{"formula": "SrLaAuSe3", "sg": "Pnma", "xc": "r²SCAN+rVV10", "La quadrupolar coupling constant C_Q (absolute value) [MHz]": 11.3, "highest La NQR frequency [MHz]": 2.43}
{"formula": "Ca3LiO6Sb", "sg": "R-3c", "xc": "DFT (r2SCAN)", "density-of-states mass of conduction electrons [m0]": 0.46, "electron effective density of states (Nc) at room temperature [per cm³]": 7.9e+18, "splitting between the lowest and second-lowest conduction bands [eV]": 1.19, "effective mass (holes) [m0]": 3.4, "valence band DOS mass [m0]": 8.6, "N_V (300 K) [per cm³]": 6.4e+20}
{"formula": "Au2CuHfSc2Zn3", "sg": "Amm2", "xc": "DFT (r2SCAN)", "number of electrons in occupied 3d states per Sc atom": 2.0, "occupied Sc 3d band center relative to the Fermi level [eV]": -2.10, "number of electrons in occupied 5d states per Hf atom": 3.4, "occupied Hf 5d band center relative to the Fermi level [eV]": -2.47, "number of electrons in occupied 3d states per Cu atom": 9.8, "occupied Cu 3d band center relative to the Fermi level [eV]": -3.33}
{"formula": "F5NaRbY", "sg": "C2/c", "xc": "DFT (r2SCAN)", "density-of-states mass of conduction electrons [m0]": 0.61, "electron effective density of states (Nc) at room temperature [per cm³]": 1.2e+19, "splitting between the lowest and second-lowest conduction bands [eV]": 1.84, "effective mass (holes) [m0]": 27, "valence band DOS mass [m0]": 27, "N_V (300 K) [per cm³]": 3.6e+21}